Q: What does binary-encounter-Bethe (BEB) theory on G0W0 levels//ωB97X-D3(BJ) give for gaseous In(hfac) (name: (hexafluoroacetylacetonato)indium) (remark: not checked against measurements)?
A: The total electron-impact ionization cross section at 70 eV is 21.3 Å², the total electron-impact ionization cross section at 100 eV is 22.3 Å², the total electron-impact ionization cross section at 200 eV is 19.9 Å², the total electron-impact ionization cross section at 500 eV is 12.9 Å² and the total electron-impact ionization cross section at 1000 eV is 8.19 Å².

Task: estimate the binary-encounter-Bethe (BEB) theory on G0W0 levels//ωB97X-D3(BJ) result for gaseous AuCl(C2H4) (name: chloro(ethylene)gold) (remark: not checked against measurements).
Answer: total electron-impact ionization cross section at 70 eV 15.6 Å², total electron-impact ionization cross section at 100 eV 15.1 Å², total electron-impact ionization cross section at 200 eV 12.1 Å², total electron-impact ionization cross section at 500 eV 7.13 Å² and total electron-impact ionization cross section at 1000 eV 4.33 Å²

Task: estimate the binary-encounter-Bethe (BEB) theory on G0W0 levels//ωB97X-D3(BJ) result for gaseous ScCl2(NEtMe) (name: dichloro(ethylmethylamido)scandium) (remark: not checked against measurements).
Answer: total electron-impact ionization cross section at 70 eV 21.8 Å², total electron-impact ionization cross section at 100 eV 21.0 Å², total electron-impact ionization cross section at 200 eV 16.5 Å², total electron-impact ionization cross section at 500 eV 9.59 Å² and total electron-impact ionization cross section at 1000 eV 5.79 Å²